Compound  Symmetry  Case  Theory  Remark  Result
a-GaZnO (Ga:Zn = 2:1)  -  O atom (neighbours Ga at 1.81 Å (which has 4 O), Zn at 1.93 Å (4 O), Ga at 1.93 Å (5 O); 3.43 Å from the defect) at an O vacancy (charge +2; the missing O was bonded to 2 Ga and 1 Zn; nearest metals Ga at 1.9 Å, Ga at 2.0 Å, Zn at 2.0 Å, Zn at 3.2 Å and Ga at 3.3 Å), smeared by 1 eV, energy axis anchored to the peak position measured for ZnO  LAK with a full core hole on r2SCAN geometries  not checked against measurements; a learned potential made the glass; includes a lasting rearrangement of the glass  peak absorption cross section at the oxygen K edge (1st peak out of 3) 1.06 Mb; X-ray absorption cross-section σ at the 2nd of 3 O K-edge peaks 0.86 Mb; σ_peak (O K-edge XAS, peak 3 of 3) 0.59 Mb
CCHCHCHC(a) → CHCHC(a) + CHC(a) on oxygen-precovered rhodium (211) at 5.6 O nm⁻²  -  1.07 nm² of surface per periodic cell  harmonic transition-state theory on optB88-vdW//rev-vdW-DF2  the same calculation in rev-vdW-DF2 missed its lab check on clean surfaces' barriers; the layer rearranges into a higher form than its reference, and a lower one may exist; the search may have missed a lower arrangement of the layer  log10 k_fwd (s⁻¹) at 200 °C -3.4; log10 k_fwd (s⁻¹) at 300 °C -0.4; log10 k_fwd (s⁻¹) at 400 °C 1.7; log10 k_b (s⁻¹ per site, unit coverages) at 300 °C 5.5
amorphous 1:4:1 indium-gallium-zinc oxide  -  O atom (bonded to 3 In and 1 Ga; 3.61 Å from the defect) at interstitial H (charge -1; as a hydroxyl; nearest metals Ga at 2.2 Å, Ga at 2.7 Å, Ga at 2.7 Å, Ga at 2.8 Å and In at 3.0 Å)  r²SCAN  not checked against measurements; a learned potential made the glass; metals trap two of the electrons, and in HSE06 such forms are almost never as stable as charge +1; includes a lasting rearrangement of the glass; without the cell's charged background, about 0.2 eV higher per unit of positive charge; with the core hole its sign may differ  initial-state O 1s binding energy relative to the average for oxygen in the defect-free film -0.34 eV; initial-state ΔBE(O 1s) vs. the same atom without the defect -0.28 eV
Al(N(CH3)2)Cl adsorbed on Al/Cu-terminated η2-CuAl(001) (axes b < c < a)  -  -  rev-vdW-DF2  this method missed its lab check  ΔE_form, energy zero set by solid Al and CH4, NH3, HCl and H2 gases -1.38 eV
β-Si3N4(0001) with 6.0 NH2 and 6.0 NH per nm²  -  band of the bend of NH bonded to two Si (the higher in wavenumber of 2 such; 3 modes per cell) at the reacting site after the step N-H* + SiHCl3 → N-SiHCl2* + HCl, 1.5 nm² cell  rev-vdW-DF2  not checked against measurements; the product may have lower forms  IR intensity per cell with the field normal to the surface 150 km/mol
a-GaZnO (Ga:Zn = 5:1)  -  O atom (bonded to 3 Ga; 3.37 Å from the defect) at an O vacancy (charge +2; the missing O was bonded to 2 Ga and 1 Zn; nearest metals Ga at 2.0 Å, Ga at 2.1 Å, Zn at 2.5 Å, Ga at 3.6 Å and Zn at 3.7 Å)  r²SCAN  not checked against measurements; a learned potential made the glass; without the cell's charged background, about 0.2 eV higher per unit of positive charge; with the core hole its sign may differ  initial-state O 1s binding energy relative to the average for oxygen in the defect-free film 0.50 eV; initial-state ΔBE(O 1s) vs. the same atom without the defect -0.19 eV
α-cristobalite SiO2(101) with 4.9 single silanols per nm²  -  reaction O-SiMe2Cl* + H2O → O-SiMe2(OH)* + HCl (co-reactant's ligand exchange; following O-H* + SiMe2Cl2 → O-SiMe2Cl* + HCl; the grafted Si is bonded to one O of the surface), 1.63 nm² cell  transition-state theory on RPBE//r2SCAN+rVV10  r2SCAN+rVV10 missed its lab check on barriers; a higher saddle may lie on the way  log10 surface reaction rate constant (s⁻¹, from the adsorbed state, 300 °C) -0.2; log10 surface reaction rate constant (s⁻¹, from the adsorbed state, 400 °C) 1.4
Al(CH3CH(CH2)CH3)2(EtCp) adsorbed on Al-terminated NiAl(100)  -  -  detailed balance with unit sticking on r2SCAN+rVV10//rev-vdW-DF2  the same calculation in rev-vdW-DF2 missed its lab check on binding energies; a bond is so stretched that an adsorbate may be little more than its pieces; an adsorbate's ring lies on the surface, and has nearly left its metal; some starts fell apart, so it may be short-lived  lg(k_des/s⁻¹) at T = 200 °C -11.3; lg(k_des/s⁻¹) at T = 300 °C -5.6; lg(k_des/s⁻¹) at T = 400 °C -1.7
zinc-blende InP  F-43m  P on In's site next to interstitial H, charge +1, C3v symmetry, local vibrational mode: the 4th highest of 9 found about its light atoms  r²SCAN  further local modes may be missing  harmonic frequency 372 cm-1
YAG (Y3Al5O12)  Ia-3d  Pd on Al's site, on the 16a site with 6 O neighbours at a mean 1.92 Å  G0W0 from r2SCAN + r2SCAN relaxation energies  less sure for a partly filled d or f shell; a charge may not be stable; the host's gap may be too narrow; not converged with the cell's size; not checked against measurements  (−2/−3) level relative to the valence band maximum 6.01 eV
amorphous Al2O3 with 7.2 F per nm²  -  Cl atom (in Cl2HSi; bonded to Si; one of 2 alike) of reacted SiHCl3 (split into Cl2HSi (on O) and Cl (on Al)), coverage 0.90 per nm²  r2SCAN+rVV10  one small patch, and a learned potential made the glass; the surface is metastable, as it has a lower form; other products may be lower  chlorine–silicon bond length 2.00 Å; perpendicular height above the outermost heavy atom of the adsorbate-free substrate 0.3 Å
amorphous 3:2:1 indium-gallium-zinc oxide  -  O atom (of a hydroxyl; neighbours Ga at 1.96 Å (which has 5 O), Ga at 1.98 Å (3 O), In at 2.42 Å (5 O); H at 1.019 Å; 1.02 Å from the defect) at interstitial H (charge -1; as a hydroxyl; nearest metals Ga at 2.3 Å, In at 2.5 Å, Ga at 2.5 Å, In at 2.6 Å and In at 2.9 Å)  HSE06 ΔSCF on r2SCAN geometries  a learned potential made the glass; metals trap two of the electrons, and in HSE06 such forms are almost never as stable as charge +1; includes a lasting rearrangement of the glass; without the cell's charged background, about 0.2 eV higher per unit of positive charge  O 1s chemical shift in binding energy, referenced to the average of all O sites in the defect-free film 1.32 eV
amorphous 1:1:2 indium-gallium-zinc oxide  -  Zn atom (bonded to 4 O; 2.45 Å from the defect) at two interstitial H from a split H2 (charge 0; as one H on metal and a hydroxyl; the metals nearest to either H are Zn at 1.6 Å, Zn at 2.5 Å, In at 2.6 Å, In at 2.6 Å and In at 2.8 Å)  r²SCAN  such values missed their lab check; a learned potential made the glass  zinc-67 quadrupolar coupling C_Q 26.6 MHz; EFG asymmetry parameter η 0.75
HfZrO4  Pc  nitrogen–titanium defect pair (N(O)–Ti(Hf)), alloy with ordered site occupancies, energetically preferred defect structure taken separately for each charge  r²SCAN  not checked against measurements  lowest principal value of the elastic dipole tensor for q = +1, E_F = E_VBM (positive = expansive) -5.4 eV; elastic dipole P_mid (intermediate eigenvalue, positive for outward expansion of the crystal), charge +1, E_F = VBM -0.4 eV; highest principal component of the elastic dipole tensor, P_max (charge state +1, Fermi level at the valence band maximum, positive for expansion of the host) 2.9 eV
hydroxylated m-HfO2(-111) with 2.3 terminal and 2.3 bridging OH groups per nm²  -  band of the bend of OH bonded to two Hf (the lower in wavenumber of 2 such; one mode per cell) at the reacting site before the step O-H* + InMe3 → O-InMe2* + CH4, cell covering 1.3 square nanometres  GGA-PBEsol  such values missed their lab check in r2SCAN+rVV10  harmonic vibrational frequency 1022 cm-1
SiCl2OH adsorbed on Si-terminated Mo3Si(110) precovered with 11.8 O per nm²  -  1.35 nm² cell  RPBE//rev-vdW-DF2  the same calculation in rev-vdW-DF2 missed its lab check on clean surfaces; the surface itself rearranges; the layer rearranges into a lower form than its reference  reaction energy of formation from gaseous H2O, SiH4, HCl and H2 -1.53 eV; shift in adsorption energy vs. the clean surface (positive if weaker) 1.04 eV